1. Mo4Ta2BC3 (#38): TM electronic density of states near the Fermi level (within about 0.4 eV) 0.538 states/eV per atom
2. AgRh5La8 (#82), Pd_Rh defect (site 2 of 2), 1-in-10 replacement: HSE06 hybrid DFT electronic density of states near the Fermi level (within about 0.4 eV) 0.543 states/eV per atom
3. Ni2ZrSc (#225): HSE06 hybrid DFT electronic density of states near the Fermi level (within about 0.4 eV) 0.578 states/eV per atom
4. fluorite-type CoSi2 (#225), Sb_Co defect, 1-in-8 replacement: HSE03 electronic density of states near the Fermi level (within about 0.4 eV) 0.173 states/eV per atom
5. SnGeC8 (#8): DFT (PBEsol) electronic density of states near the Fermi level (within about 0.4 eV) 0.081 states/eV per atom
6. Cu2AgMg (#119): vdW-DF3-opt1 electronic density of states near the Fermi level (within about 0.4 eV) 0.300 states/eV per atom
7. Zn3Cu3Au2 (#47), V_Au^0 defect, 32 atoms per supercell: N12 electronic density of states near the Fermi level (within about 0.4 eV) 0.282 states/eV per atom
8. GaIn3Se4 (#221): GAM electronic density of states near the Fermi level (within about 0.4 eV) 0.484 states/eV per atom, Γ-point frequency of the computational cell's topmost phonon branch 108.0 cm^-1
9. Sn4S3Se2Te3 (#156), S_Sn^0 defect (site 2 of 4), 36 atoms per supercell: r2SCAN+SOC electronic density of states near the Fermi level (within about 0.4 eV) 0.183 states/eV per atom
10. VAl12 (Im-3), Ge substituting for Al, 1 in 24: DFT (PBEsol) electronic density of states near the Fermi level (within about 0.4 eV) 0.498 states/eV per atom
11. Pt7Sc (#225), Sc_Pt^0 defect (next to 12 Pt), 32 atoms per supercell: AM05 electronic density of states near the Fermi level (within about 0.4 eV) 0.955 states/eV per atom
12. HfTiTa2Ge2 (I4mm), Pb substituting for Ta, 1 in 10: r2SCAN+SOC electronic density of states near the Fermi level (within about 0.4 eV) 0.477 states/eV per atom
13. Ta2Be17 (#166): SCAN electronic density of states near the Fermi level (within about 0.4 eV) 0.169 states/eV per atom
14. Sn2CuAu (#1), Sn_Cu^0 defect (site 1 of 3), 24 atoms per supercell: HSE06 hybrid DFT electronic density of states near the Fermi level (within about 0.4 eV) 0.331 states/eV per atom
15. Ag2AuS2 (#139): HSE06+D3(BJ) electronic density of states near the Fermi level (within about 0.4 eV) 0.184 states/eV per atom
16. Pd2AuSi4 (R-3m), neutral Pd-on-Si antisite (6-fold site), 28-atom cell: DFT (PBEsol) electronic density of states near the Fermi level (within about 0.4 eV) 0.345 states/eV per atom
17. PdNi3Ga3Al (R3), neutral Pd-on-Al antisite, 32-atom cell: DFT (PBEsol) electronic density of states near the Fermi level (within about 0.4 eV) 0.453 states/eV per atom
18. Y2TeSe (P4mm), Br substituting for Te, 1 in 8: DFT (PBEsol) electronic density of states near the Fermi level (within about 0.4 eV) 0.502 states/eV per atom
19. fluorite-type PtAl2 (Fm-3m), Cd substituting for Pt, 1 in 16: r2SCAN meta-GGA electronic density of states near the Fermi level (within about 0.4 eV) 0.353 states/eV per atom
20. Sn2CuAu2Ni3 (#6), V_Au^0 defect (next to 2 Au, 6 Ni and 4 Sn), 32 atoms per supercell: r2SCAN meta-GGA electronic density of states near the Fermi level (within about 0.4 eV) 0.550 states/eV per atom
21. In3Sc2 (#83): HSE06 hybrid DFT electronic density of states near the Fermi level (within about 0.4 eV) 0.533 states/eV per atom
22. Zn2Ag2Au3 (#12), Al_Zn defect, 1-in-8 replacement: r2SCAN meta-GGA electronic density of states near the Fermi level (within about 0.4 eV) 0.243 states/eV per atom
23. Al7AgCa2 (#99), V_Ag^0 defect, 40 atoms per supercell: r2SCAN meta-GGA electronic density of states near the Fermi level (within about 0.4 eV) 0.253 states/eV per atom
24. InB5P3As3 (#8), V_As^0 defect (next to 4 B), 36 atoms per supercell: DFT (PBEsol) electronic density of states near the Fermi level (within about 0.4 eV) 0.180 states/eV per atom